Simulation summary

Task: estimate the HSE06 result for a complex of substitutional Ga on the Ge site and substitutional Ga on the Ge site (GaGe–GaGe) in rutile GeO2 (charge 0, spin 1, about Cs symmetry, nucleus: O with 2 Ge at 1.96 to 2.02 Å and 1 Ga at 2.08 Å, 3.0 Å from the atom with the most spin).
Answer: p-orbital spin population in the atom's PAW sphere 0.676 electrons

Q: What does r2SCAN give for an O atom (bonded to 3 Ga; 2.81 Å from the defect) at an O vacancy holding one H (charge -1; as H on metal; the missing O was bonded to 2 Ga and 1 Zn; nearest metals Ga at 1.4 Å, Zn at 1.8 Å, Ga at 2.2 Å, Ga at 3.1 Å and Ga at 3.2 Å) in a-Ga-Zn-O (cation ratio Ga:Zn = 2:1) (remark: such values missed their lab check; a learned potential made the glass; metals trap two of the electrons)?
A: The ¹⁷O quadrupole coupling C_Q (eQV_zz/h) is 5.54 MHz and the electric field gradient asymmetry parameter is 0.05.

Q: What does r2SCAN give for C interstitial near the polar-face interfaces of SiO2 on 4H-SiC, model 3 (a-SiO2 on 4H-SiC(000-1) (carbon face), 0.6 Å from interface 2 into the amorphous layer, 1 C + 1 O neighbours for q = +2, 1 C + 1 H + 1 O + 1 Si neighbours for q = -2) (remark: one site in one model; includes a wider rearrangement of the stack; the defect moves or rebonds away from this site; the same calculation in HSE06 missed its lab check)?
A: The disproportionation energy U_eff for 2 D^q → D^(q+1) + D^(q−1), q = 0 is 2.82 eV and the disproportionation energy U_eff for 2 D^q → D^(q+1) + D^(q−1), q = -1 is -0.16 eV.

Task: estimate the PBEsol result for BAs (space group F-43m, No. 216) (sheared along [11-2] on the (111) plane with hydrostatic pressure held at 4 GPa, remaining stresses relaxed, stress and strain referenced to the hydrostatically compressed crystal) (remark: not checked against measurements; another distortion may set in much earlier).
Answer: ideal shear strength (first maximum of the true stress) 18.6 GPa and shear strain (engineering) at peak stress 45.5 %

Q: What does ωB97M-V//ωB97X-D3(BJ) give for the homogeneous gas-phase protolytic reaction between AlF3 and PH3 producing Al(PH2)F2 and HF?
A: The ΔrH(298 K) is 123.3 kJ/mol, the reaction free energy ΔG at 100 °C and 1 bar is 118.8 kJ/mol, the reaction free energy ΔG at 200 °C and 1 bar is 117.4 kJ/mol, the reaction free energy ΔG at 300 °C and 1 bar is 115.7 kJ/mol and the reaction free energy ΔG at 400 °C and 1 bar is 113.9 kJ/mol.

Task: estimate the DD-PBE0 on HSE06 geometries result for a complex of a vacant O site and substitutional La on the Al site (VO–LaAl) in α-Al2O3 (charge +1, spin 1/2, about C1 symmetry, nucleus: Al with 5 O at 1.78 to 2.00 Å, 2.94 Å from the atom with the most spin) (remark: the sign means little, as η is near 1).
Answer: aluminum-27 nuclear quadrupole coupling eQV_zz/h 4.12 MHz

Task: estimate the harmonic transition-state theory on RPBE//rev-vdW-DF2 result for dissociation of adsorbed CH3CH(CH2)NC(CH3)NC(CH3)CH3 into CH3C(CH3)NC(CH3)NCH(CH2)CH2* and H* on Al-terminated NiAl(100).
Answer: lg(k_fwd/s⁻¹) at 200 °C 0.1, lg(k_fwd/s⁻¹) at 300 °C 2.3, lg(k_fwd/s⁻¹) at 400 °C 3.8 and log10 kb (s⁻¹ per site, unit coverages) at 300 °C -2.1

Task: estimate the r2SCAN result for Au substituting for Pd in amorphous Pd80Si20 (arithmetic mean over sites) (remark: not checked against measurements; a learned potential made the glass; sites were chosen for an easy hop of the host's atom).
Answer: E_bind to an adjacent Pd vacancy (> 0 for attraction) 0.03 eV and vacancy exchange barrier with a neighboring Pd vacancy 0.25 eV

Q: What does PBEsol give for the band of the skeletal bend at CH bonded to two C and two Ta (mixed with the symmetric Ta-C stretch of CH bonded to two C and two Ta; the lower in wavenumber of 2 such; 2 modes per cell) at the reacting site after the step RuCp2 → Ru(C5H5)* + C5H5* on uncovered (110) face of tantalum (A_cell = 1.2 nm²) (remark: such values missed their lab check in r2SCAN+rVV10; the product may have lower forms)?
A: The ω_harm (intensity-weighted mean) is 519 cm^-1.

Task: estimate the r2SCAN ΔSCF on r2SCAN+rVV10 geometries result for a surface Zn atom (bonded to 3 O, and to O of the adsorbate; 1.3 Å below the adsorbate-free surface's top heavy atom) beside the adsorbed product of the step O-H* + Sn(OMe)4 → O-Sn(OMe)3* + MeOH on hydroxylated wurtzite ZnO(0001) surface with 5.6 OH per nm² in bridge sites (adsorption density 0.92 nm⁻²) (remark: its lab check passed, but had no case like this; the slab has an unscreened polarization field; the slab's own field lowers the top's lines by roughly 0.2 eV against the substrate's; the product may have lower forms).
Answer: ΔBE(Zn 2p3/2) vs. the substrate peak 0.31 eV and initial-state contribution to the Zn 2p3/2 core-level shift relative to the substrate peak 0.13 eV

Task: estimate the rev-vdW-DF2 result for the band of the antisymmetric C-H stretch of CH3 bonded to Al (2 modes per cell) at the reacting site before the step AlMe2* → AlMe* + Me* (earlier: AlMe3 monomer dissociates at its bond to Me) on uncovered (0001) face of ruthenium (A_cell = 1.0 nm²) (remark: not checked against measurements; one Me had left the Al atom beforehand, which the equation doesn't show; other bonds also changed, which the equation doesn't show).
Answer: infrared intensity per cell for polarization perpendicular to the surface 0.0 km/mol

Q: What does HSE06 give for a Si atom (bonded to 2 Si at 2.34 to 2.38 Å and 1 Ge at 2.40 Å; 0.0 Å from the defect's centre; 0.3 Å into the Si0.75Ge0.25 from the interface) at a Si dangling bond (backed by two Si and one Ge) (charge -1; 0.3 Å into the Si0.75Ge0.25 from the interface) in a stack of nitrided SiO2 on Si0.75Ge0.25(110) strained to Si (remark: one small model of the interface)?
A: The ground-state intrinsic atomic orbital (IAO) charge on the silicon atom is -0.29 e.

Q: What does ωB97M-V/C-PCM//B3LYP-D4 give for the aqueous cleavage of the Si-N bond of SiF3-NHSiH3 (a cluster model of silicon nitride) by F⁻ (6 further explicit waters, etchant at 1 mol/L, associative path) (remark: this method missed its lab check; the change with temperature is unreliable; another path, with a much lower barrier, may be taken instead; ωB97M-V's Si-N barriers are far below those from measured etch rates)?
A: The log10 of the per-bond transition state theory rate in s⁻¹ at 80 °C in 1 M etchant is 7.3.

Task: estimate the ωB97X-D3(BJ) result for gaseous AsMe2(OiPr) (name: isopropoxydimethylarsine).
Answer: ZPVE 4.718 eV

Task: estimate the transition-state theory on RPBE with PBEsol's prefactor result for a single silver adatom at the B-type step edge, with its triangular microfacet, on hafnium (0001) (remark: the same calculation in r2SCAN+rVV10 missed its lab check on barriers).
Answer: rate constant k(25 °C) per path for terrace hops 3.2e+10 s⁻¹

Q: What does r2SCAN give for the recoil ejection of Cl from the surface of initially bare Ge(100), with buckled dimers (p(2×2)), then modified (added Cl: 12.5 per nm²) (kick along the outward normal to the Cl atom, which has 1 Cl-Ge bond to the surface and is outermost, 1.28 nm² cell at 0 K) (remark: Bader's method divides the host's own bonds unreliably)?
A: The pre-recoil average Bader net charge of the germanium atoms bonded to it is 0.97 e.

Task: estimate the G0W0@ωB97X-D3(BJ)//ωB97X-D3(BJ) result for gaseous AlMe2(NMe2) (name: (dimethylamido)dimethylaluminium) (remark: not checked against measurements).
Answer: IE of occupied level 14, numbered from the top with degenerate levels merged 27.2 eV

Q: What does r2SCAN+rVV10 give for the reaction W-O + NH3 → W-NH2 + H-O of one molecule with one W-O bond in amorphous WO3 (at one 1.69 Å bond picked as typical, with the attacked W bonded to 6 O, and the leaving O to 1 W) (remark: a learned potential made the glass; other bonds change too; its cells are open ones, with large voids)?
A: The zero-point energy correction to the pre-reaction complex energy (relative to the free gas and the empty glass) is 0.13 eV.

Q: What does r2SCAN on r2SCAN+rVV10 geometries give for a C atom (in C5H7CuO2; bonded to O and 2 C; one of 2 alike) of the adsorbed product of the step Cu(acac)2 → Cu(acac)* + acac* on uncovered (111) face of iridium (adsorption density 0.98 nm⁻²) (remark: the product may have lower forms; a charge-transfer final state, so the main line may lie higher)?
A: The Bader charge of C with the core hole (hole charge included) is -0.39 e and the Bader electron gain ΔN of the adsorbate in response to core ionization (overestimates the transferred charge) is 0.87.

Task: estimate the PBEsol on r2SCAN geometries result for Re substituting for Ir in amorphous Ir45Ta55 (arithmetic mean over sites) (remark: the same calculation in r2SCAN missed its lab check; a learned potential made the glass; only 2 sites gave a value; sites were chosen for an easy hop of the host's atom).
Answer: activation energy of the vacancy hop relative to that of Ir itself (difference in barriers minus vacancy binding) 0.00 eV

Task: estimate the HSE06 on r2SCAN geometries result for an In atom (bonded to 5 O at 2.08 to 2.23 Å) in amorphous indium gallium zinc oxide with an atomic ratio of In:Ga:Zn = 3:1:1 (pristine structure from quench run 7) (remark: such values missed their lab check, which had only other elements; a learned potential made the glass; the sign means little, as η is near 1).
Answer: indium-115 quadrupolar coupling C_Q 160 MHz

Q: What does harmonic transition-state theory on r2SCAN+rVV10//rev-vdW-DF2 give for the reaction Ru(CO)4* → Ru(CO)3* + CO* on Ru/Si-terminated CsCl-type RuSi(110) precovered with 4.1 CO per nm² (0.97 nm² cell) (remark: the same calculation in rev-vdW-DF2 missed its lab check on clean surfaces' barriers; it may split as it lands; the barrier may be too high, as the path starts above the reactants' lowest state; the saddle has no imaginary mode on a rigid slab; may be too fast, as any rise to the separated fragments isn't counted)?
A: The lg(k_fwd/s⁻¹) at 200 °C is 8.8, the lg(k_fwd/s⁻¹) at 300 °C is 9.4 and the lg(k_fwd/s⁻¹) at 400 °C is 9.9.

Task: estimate the r2SCAN with HSE06 band edges result for interstitial Mo in luzonite Ga3AlAs4 (space group P-43m) (an ordered alloy, in the growth that favours it most, with chemical potentials relative to the elements of -0.13 eV for Mo) (remark: a lower state may be missing; an unsure finite-size correction; not checked against measurements).
Answer: E_form at the VBM (q = +3) 2.54 eV

Q: What does PBEsol ΔSCF on r2SCAN+rVV10 geometries give for a C atom (bonded to 2 C and F) of intact adsorbed hexafluorobutadiene on pristine monoclinic HfO2(001) (adsorption density 0.95 nm⁻²) (remark: not checked against measurements; the surface is metastable, as it has a lower form; at best metastable, as a reacted form is lower; a bond of the surface opens)?
A: The shift in C 1s binding energy relative to the C with 2 C and F neighbours in gaseous C4F6 is -1.35 eV.